When a pair made of a Mg-for-Si substitution and an O interstitial in 4H-SiC (4H polytype, charge +1, spin 1/2, on the quasi-cubic site of Si, about C1 symmetry, nucleus: Si with 4 C at 1.86 to 1.90 Å, 1.87 Å from the atom with the most spin) is calculated with hybrid DFT (HSE06) (remark: the isotropic part lacks core polarization), the isotropic hyperfine constant a(²⁹Si) is 28.6 MHz and the ²⁹Si dipolar hyperfine coupling T (A∥ = a$_{iso}$ + 2T) is 0.64 MHz.